First-principles data

When tetragonal Hf₂Ge₂SbTe (P4mm, No. 99) is calculated with DFT-r2SCAN, the shear modulus is 62 GPa and the Young's modulus is 155 GPa.

We ran DFT-r2SCAN on tetragonal Mg₄As₂Te (I-4m2, No. 119) and found that its shear modulus is 25 GPa and its Young's modulus is 63 GPa.

We ran DFT-r2SCAN on tetragonal Ba₂Sc₄Os₂SnGe (P4/nmm, No. 129) and found that its shear modulus is 32 GPa and its Young's modulus is 80 GPa.

We ran r2SCAN+U on hexagonal Sr₅V₃O₁₃ (strontium vanadium oxide) (P6₃/m, No. 176) and found that its shear modulus is 32 GPa and its Young's modulus is 84 GPa.

We ran DFT-PBEsol on rhombohedral Sn₂BiTe (tin bismuth telluride) (R-3m, No. 166) and found that its shear modulus is 15 GPa and its Young's modulus is 41 GPa.

When triclinic Cs₄La₇Th₅Ge₁₀Se₁₄ (P1, No. 1) is calculated with DFT-r2SCAN, the shear modulus is 17 GPa and the Young's modulus is 45 GPa.

When trigonal RuPt₂ intermetallic (P-3m1, No. 164) is calculated with DFT-PBEsol, the shear modulus is 122 GPa and the Young's modulus is 323 GPa.

We ran DFT-r2SCAN on monoclinic Sc₂O₂(SeO₃) (P2₁/c, No. 14) and found that its shear modulus is 53 GPa and its Young's modulus is 133 GPa.

When CsScSe2 (R-3m) is calculated with r2SCAN+rVV10, the shear modulus is 27 GPa and the Young's modulus is 68 GPa.

When Pr2HfS5 (Pnma) is calculated with DFT-r2SCAN, the shear modulus is 43 GPa and the Young's modulus is 110 GPa.

When rhombohedral BaCa₄Te₅ (barium calcium telluride) (R-3m, No. 166) is calculated with r2SCAN+rVV10, the shear modulus is 25 GPa and the Young's modulus is 62 GPa.

We ran DFT-r2SCAN on hexagonal HfPtGa intermetallic (P-62c, No. 190) and found that its shear modulus is 87 GPa and its Young's modulus is 226 GPa.

When Li2Sr2Mg2SiTe3 (P-3m1) is calculated with DFT-r2SCAN, the shear modulus is 27 GPa and the Young's modulus is 65 GPa.

When monoclinic RbBa₂AgHg₂Se₂S₂F₂ (C2/m, No. 12) is calculated with DFT-r2SCAN, the shear modulus is 11 GPa and the Young's modulus is 28 GPa.

We ran DFT-r2SCAN on RbZn3GaS5 (P2221) and found that its shear modulus is 29 GPa and its Young's modulus is 74 GPa.

When trigonal Na₂BaO₂ (sodium barium oxide) (P-3m1, No. 164) is calculated with r2SCAN+rVV10, the shear modulus is 36 GPa and the Young's modulus is 92 GPa.